Formula	Space group	Theory	ε∞ (HSE06)
monoclinic Ga2Te5	C2/m, no. 12	HSE06, on the structure from r²SCAN+rVV10	11.70